First-principles data

When the (01-18) surface of In6Sn7 (R-3m) is calculated with RPBE, the surface energy is 0.23 J/m2.
When the Pd-Be-Zn compound Pd$_{5}$Be$_{4}$Zn (P4/mmm, #123) is calculated with r2SCAN, the magnetic moment is 0.00 μB/atom.
We ran r²SCAN+rVV10 on BaLaCuTe$_{3}$ (barium lanthanum copper telluride) (Pnma, #62) and found that its formation energy is -1.53 eV/atom.
When LuInO$_{3}$ (lutetium indium oxide) (Ibca, #73) is calculated with r²SCAN+rVV10, the magnetic moment is 0.00 μB/atom.
When NaZnAs (sodium zinc arsenide) (P4/nmm, #129) is calculated with r²SCAN+rVV10, the density-of-states mass of the electrons is 0.49 mₑ, the density-of-states mass of the holes is 1.78 mₑ, the electrons' least distance to the next band, among the states near their edge is 0.13 eV, the electron mass in the lightest direction is 0.17 mₑ, the electron mass in the heaviest direction is 5.07 mₑ and the distance from the electrons' edge to the other spin's is 0.00 eV.
We ran r2SCAN on Hf$_{7}$ZrO$_{16}$ (hafnium zirconium oxide) (P$\bar{1}$, #2) and found that its elongation of the equilibrium shape is 1.1, its flatness of the equilibrium shape is 1.06, its share of the equilibrium shape on its main form of face is 15 %, its mean surface energy of the equilibrium shape is 1.50 J/m², its formation energy of a 5 nm particle is -3.652 eV per atom and its sphericity of the equilibrium shape is 0.915.
We ran r²SCAN+rVV10 on ZnSiBiSb (R3m, #160) and found that its bulk modulus is 51 GPa.
When a (102) slab of Gd$_{2}$Ni$_{2}$O$_{5}$ (gadolinium nickel oxide) (P4/mmm, #123) is calculated with r²SCAN+U, the surface energy is 0.54 J/m2.